Calculated properties

* tetragonal GeSiO4 in I41md, no. 109, [110] axis strained uniaxially by +2%: PBEsol lowest zone-center optical phonon frequency (negative if imaginary) 189.9 cm-1, average κL at 300 K 27.19 W m-1 K-1, phonon thermal conductivity perpendicular to the c-axis at 300 K 23.39 W m-1 K-1, lattice contribution to the c-axis thermal conductivity at 300 K 34.79 W m-1 K-1, directionally averaged lattice thermal conductivity at 300 K without isotope scattering 28.03 W m-1 K-1
* orthorhombic Cu2GeS2Te in Imm2, no. 44, 12 GPa: BEEF-vdW volume per atom 19.1 Å³/atom
* orthorhombic CuSn4 in Ccce, no. 68, [010] axis strained uniaxially by -1%: r2SCAN lowest zone-center optical phonon frequency (negative if imaginary) 35.53 cm-1
* monoclinic Cu2InGaSe2Te2 in C2, no. 5, -1.5% (001) biaxial strain: r²SCAN+rVV10 volume per atom 25.1 Å³/atom
* trigonal Hf2TiS6 in P-3m1, no. 164, +2% (0001) biaxial strain: TASK calculated band gap 0.93 eV
* tetragonal NiAu in P4/nmm, no. 129: PET-OMat-S (machine-learned potential) volume per atom 14.3 Å³/atom
* tetragonal Mg3Zn2Sn in P4/mmm, no. 123: vdW-DF-cx average DOS within approximately ±0.2 eV of the Fermi level 0.364 states/eV per atom
* YSc4InN6 in Pm: PBEsol formation enthalpy -1.61 eV atom⁻¹
* monoclinic Ba2Ga4SeS3Te4 in Pm, no. 6: PBEsol volume per atom 30.5 Å³/atom
* monoclinic Al2TeSSe in Cc, no. 9: SCAN0 calculated band gap 4.23 eV
* tetragonal RhIr4Al5 in P4/mmm, no. 123: PBEsol formation enthalpy -0.96 eV atom⁻¹
* Ca2Mg2SiGe in Pmc21, on the lattice of Sr2Mg2SiGe: HSE06 calculated smallest direct gap 0.398 eV